## dissociation of Al(CH3CH(CH2)CH3)(Me-amd)* into Al(Me-amd)* and CH3CH(CH2)CH3* on Al/Co-terminated CoAl(110), Me-amd: N,N'-dimethylacetamidinate
optB88-vdW//rev-vdW-DF2 results
remark: this method puts whole depositions too far uphill
reaction energy at infinite separation of the adsorbed species: -0.01 eV

## CF3 adsorption complex on Si0.5Ge0.5(100)-(2x1) at an hydrogen coverage of one atom per dimer atom, adsorbed as the whole molecule, 0.82 per square nanometre
HSE06-D3//r2SCAN+rVV10 results
remark: not checked against measurements; one random arrangement of the alloy; at best metastable, as a reacted form is lower in r2SCAN+rVV10; a bond of the surface opens
ΔE_ads (negative means binding): -0.98 eV

## reaction CHBr(g) → CH(g) + Br(g)
r2SCAN-D4//ωB97X-D3(BJ) results
remark: not checked against measurements; a ground state's spin is unsure
BDE at 0 K: 3.67 eV

## the gas-phase dissociative ionization e⁻ + AsH2(NHMe) → AsH2 + NHMe⁺ (rearranged) + 2 e⁻
ωB97M-V//ωB97X-D3(BJ) results
remark: not checked against measurements
thermodynamic threshold (T = 0 K): 8.43 eV

## AlNi [Pm-3m, cubic], Si_Ni
RPBE results
remark: not checked against measurements
ΔEf relative to the most stable Si site (Ni-rich limit set by E_f = 0 for a native defect): 2.58 eV
ΔEf relative to the most stable Si site (Al-rich limit set by E_f = 0 for a native defect): 0.76 eV
formation energy relative to the most stable Si site, at the midpoint of the chemical potential range: 1.67 eV

## Pca2₁ Hf0.5Zr0.5O2 with Lu on 3.12% and Ta on 3.12% of the cation sites, zero external stress, single Hf15Zr15LuTaO64 SQS cell, concerted ferroelectric switching by O migration across the cation layers via Pbcm
DFT-PBEsol results
remark: not checked against measurements
switching barrier Eb: 151.5 meV per formula unit
total energy change on polarization reversal with the dopant configuration frozen: 0.6 meV per formula unit
ferroelectric polarization Ps along c, half of the total reversal 2P_s: 67.1 μC/cm²

## amorphous SiO2 with 4.1 OH per nm², reaction Ru(acac)2(CO)2 → Ru(acac)2(CO)* + CO (Ru(acac)2(CO)2 = bis(acetylacetonato)dicarbonylruthenium) at a full inhibitor layer of acetic acid (bound by AcOH + OH* → C2H3O2* + H2O; 3.4 per nm²), less one molecule per cell,, 1.45 nm² cell
r2SCAN+rVV10 results
remark: one patch of a glass that a learned potential made; the slab has a lower form
Bader charge of the reacting O atom at the transition state: -1.67 e
Bader charge of the reacting Ru atom at the transition state: 1.39 e
Bader charge of the reacting C atom at the transition state: 1.18 e

## beta-Ga2O3 [C2/m, monoclinic], C_O, O site in a shell of 3 Ga, mean radius 1.91 Å, charge states +3 and +2 with net moments of 1 μB and 0 μB respectively, the +2 state being metastable
HISS results
remark: it has rearranged away from the named sites; one charge is never the lowest (negative U); the host also self-traps holes; such barriers missed their lab check, and real ones can be far lower
classical activation energy for hole capture at charge +2, from the CC diagram: 0.61 eV
Marcus activation energy for hole capture by the defect in charge state +2: 0.26 eV

## amorphous indium gallium zinc oxide with an atomic ratio of In:Ga:Zn = 2:2:1, In atom (bonded to 5 O at 2.05 to 2.15 Å), quenched sample no. 8, free of defects
HSE06 on r2SCAN geometries results
remark: such values missed their lab check, which had only other elements; a learned potential made the glass; the sign means little, as η is near 1
QCC C_Q for In-115: 226 MHz

## Σ13 (111) twist grain boundary in diamond-cubic Si
DFT-HSE06 results
remark: not checked against measurements
excess energy of the grain boundary per unit area: 0.607 J/m2

## Rh(CF3C(O)CC(CF3)O) adsorbed on Rh(111)
rev-vdW-DF2 results
remark: this method missed its lab check
reaction energy of formation from solid rhodium and the gases H2O, CH4, HF and H2: 10.19 eV

## polar orthorhombic HfO2 (space group 29) with a cation-site Si fraction of 6.25%, stress-free, Hf30Si2O64 SQS supercell, one configuration
DFT-r2SCAN results
remark: not checked against measurements
a-axis lattice parameter: 5.298 angstrom
unit-cell dimension along the b axis: 4.997 angstrom
cell length c: 5.033 angstrom

## polar orthorhombic HfO2 (space group 29) with a cation-site Ti fraction of 6.25%, biaxially strained (-3%) (111) film, single Hf30Ti2O64 SQS, coherent polarization reversal, O-crossing path through Pbcm (cation planes traversed)
DFT-PBEsol results
remark: not checked against measurements
switching barrier Eb: 120.8 meV per formula unit
total energy change on polarization reversal with the dopant configuration frozen: -4.8 meV per formula unit
ferroelectric polarization Ps along c, half of the total reversal 2P_s: 65.6 μC/cm²

## Al at the grain boundary of a Σ13 (510)[001] symmetric tilt bicrystal of bcc Mo, substitutional solute on the Mo site, 3.95 atoms nm⁻²
DFT-r2SCAN results
remark: the solute changed the boundary's structure
smallest distance between an aluminum atom and any molybdenum atom: 2.59 angstrom
nearest-neighbor Al-Al distance (shortest): 3.15 angstrom
additional expansion perpendicular to the boundary plane vs. the clean boundary: -0.13 angstrom

## rock-salt MgO with 5 Be for Mg in 16 formula units, one quasi-random cell, stress-free, space group P1, pseudocubic axes a ≤ b ≤ c
DFT (LDA) results
remark: not checked against measurements; includes local shifts around the defects
polar displacement parallel to a averaged over magnesium sites: 0.025 angstrom
mean Mg polar displacement along the b axis: 0.010 angstrom
site-averaged Mg polar displacement δc: 0.141 angstrom
P_ion (formal charges): 57.5 μC/cm²

## c-BN, Ga–vacancy pair moving on the B sublattice, path: the lowest for long-range travel, charge -3
DFT-HSE06 results
remark: not checked against measurements
lowest eigenvalue of the saddle-point elastic dipole tensor relative to the orientation-averaged ground state (positive for lattice expansion): -8.9 eV
ΔP2 (ΔP1 ≤ ΔP2 ≤ ΔP3), principal values of the saddle-point elastic dipole minus the orientation-averaged ground-state dipole, positive = expansive: -4.3 eV
highest principal value of the activation elastic dipole tensor (saddle point minus orientation-averaged ground state, positive for expansion): 14.4 eV

## single Ni atom on freestanding pristine monolayer 1T-ZrS2, adatom at its adsorption site, supercell with 48 sheet atoms
HSE06+rVV10 on r2SCAN+rVV10 geometries results
energy of the highest occupied state referenced to the atom-side vacuum level: -6.64 eV
absolute LUMO level on the vacuum scale, atom side: -5.05 eV

## m-HfO2, V_Hf, charge -3, spin 1/2, about C1 symmetry, nucleus: Hf with 7 O at 2.03 to 2.28 Å, 2.05 Å from the atom with the most spin
DD-PBE0 on HSE06 geometries results
remark: this charge is never the stable one
atomic spin population (Voronoi partitioning): -0.013 electrons

## amorphous WO3 with an OH density of 4.1 nm⁻², as a model of native W oxide, reaction O-H* + SiMe2(NMe2)2 → O-SiMe2(NMe2)* + HNMe2 (with further changes of bonds; SiMe2(NMe2)2 = bis(dimethylamino)dimethylsilane), 1.46 nm² supercell, gas pressure 10 Pa
transition-state theory on rev-vdW-DF2//r2SCAN+rVV10 results
remark: this method missed its lab check on sticking probabilities; a lower path may exist; one patch of a glass that a learned potential made; other bonds change too; the saddle may be that of another motion
log10 of the site-normalized net reaction rate in s⁻¹ at 150 °C, with competing channels neglected: 4.3
log10 of the site-normalized net reaction rate in s⁻¹ at 250 °C, with competing channels neglected: 4.3
log10 of the site-normalized net reaction rate in s⁻¹ at 350 °C, with competing channels neglected: 4.2
log10 of the site-normalized net reaction rate in s⁻¹ at 450 °C, with competing channels neglected: 3.8

## polar orthorhombic (Pca21) ZrO2 with Sn on 18.8% of the cation sites, stress-free, one quasi-random Zr26Sn6O64 cell, single domain, axis 1 the long one and 3 along the polarization as counted from fluorite
DFT-r2SCAN results
remark: not checked against measurements; uncertain, as one strain is very soft
piezoelectric charge constant d33: -5.3 pm/V
piezoelectric charge constant d31: -20.5 pm/V
piezoelectric charge constant d32: -1.0 pm/V
piezoelectric charge constant d15: -12.4 pm/V
piezoelectric charge constant d24: 5.6 pm/V

## a single Mo adatom on Cu(100) under 1.5% of biaxial tension
transition-state theory on PBEsol with r2SCAN+rVV10's prefactor results
remark: not checked against measurements
hop frequency per pathway in the easiest direction at 25 °C: 120 s⁻¹
hop frequency per pathway in the easiest direction at 100 °C: 14000 s⁻¹
hop frequency per pathway in the easiest direction at 250 °C: 3.4e+06 s⁻¹
hop frequency per pathway in the easiest direction at 400 °C: 7e+07 s⁻¹

## (10-14) surface of MgCl2, reaction Mg(HCOO)* + Cl* + HCOOH(g) → Mg(HCOO)2* + HCl(g) at a top Mg atom (originally bonded to 5 Cl), A = 1.56 nm² per surface cell
RPBE//r2SCAN+rVV10 results
remark: not checked against measurements
reaction energy of the ligand uptake step: 0.15 eV

## CH2 adsorbed on the Hf/N termination of HfN(100)
rev-vdW-DF2 results
remark: this method missed its lab check; the program warned about an electronic state
formation energy relative to CH4(g) and H2(g): 1.08 eV

## SiHI2* → SiHI* + I* on the Si-terminated NiSi2(111) surface
harmonic transition-state theory on optB88-vdW//rev-vdW-DF2 results
remark: the same calculation in rev-vdW-DF2 missed its lab check on barriers
base-10 logarithm of the forward reaction rate constant in s⁻¹ at 200 °C: 6.3
base-10 logarithm of the forward reaction rate constant in s⁻¹ at 300 °C: 7.3
base-10 logarithm of the forward reaction rate constant in s⁻¹ at 400 °C: 8.1
log10 of the reverse rate coefficient in s⁻¹ per surface site at 300 °C, for unit coverages of the reacting species: 6.9